Computed values

At the ωB97X-D3(BJ) level, gaseous Co(acac)(CO) (name: (acetylacetonato)(carbonyl)cobalt) shows a shortest Co-O distance (center to ligand) of 1.909 Å, a longest Co-O distance (center to ligand) of 2.010 Å, a Co-C distance (center to ligand) of 1.811 Å, a smallest C-Co-O angle of 103 degrees, a largest C-Co-O angle of 163 degrees and a O-Co-O angle of 95 degrees.